hcp magnesium, +1.5% biaxial strain parallel to (0001), zero out-of-plane strain by DFT-PBEsol → ρλ perpendicular to the c-axis 9.692 10⁻¹⁶ Ω m², ρ0 × λ (∥ c) 9.176 10⁻¹⁶ Ω m², E(ε) − E(0) 2.854 meV atom⁻¹, half-trace of the in-plane stress tensor (compression negative) 1.272 GPa
ε-titanium hydride [No. 139] by DFT-PBEsol → ρλ perpendicular to the c-axis 15.72 10⁻¹⁶ Ω m², ρ0 × λ (∥ c) 13.47 10⁻¹⁶ Ω m²
NbTi2CN2 [No. 156] by DFT-PBEsol → ρλ perpendicular to the c-axis 8.126 10⁻¹⁶ Ω m², ρ0 × λ (∥ c) 8.557 10⁻¹⁶ Ω m², Poisson's ratio νH in the Hill approximation 0.231, longitudinal sound velocity vl (polycrystalline) 9.386 km s⁻¹, isotropic aggregate VS 5.554 km s⁻¹, Debye temperature from elastic wave velocities 852.9 K
tungsten (W), +1% isotropic strain within the (111) plane by DFT-r2SCAN → ρλ perpendicular to the c-axis 9.122 10⁻¹⁶ Ω m², ρ0 × λ (∥ c) 8.989 10⁻¹⁶ Ω m², E(ε) − E(0) 5.140 meV atom⁻¹, half-trace of the in-plane stress tensor (compression negative) 5.166 GPa
Ga3Zr [No. 139] by DFT-PBEsol → ρλ perpendicular to the c-axis 14.75 10⁻¹⁶ Ω m², ρ0 × λ (∥ c) 16.16 10⁻¹⁶ Ω m²
L10 titanium aluminide by DFT-PBE → ρλ perpendicular to the c-axis 8.262 10⁻¹⁶ Ω m², ρ0 × λ (∥ c) 10.36 10⁻¹⁶ Ω m²
WHfSi [No. 156] by DFT (LDA) → ρλ perpendicular to the c-axis 14.74 10⁻¹⁶ Ω m², ρ0 × λ (∥ c) 32.59 10⁻¹⁶ Ω m²
CuNiAl3 [P3m1] by DFT-PBEsol → ρλ perpendicular to the c-axis 13.09 10⁻¹⁶ Ω m², ρ0 × λ (∥ c) 18.09 10⁻¹⁶ Ω m², Poisson's ratio νH in the Hill approximation 0.225, longitudinal sound velocity vl (polycrystalline) 7.142 km s⁻¹, isotropic aggregate VS 4.256 km s⁻¹, Debye temperature from elastic wave velocities 582.8 K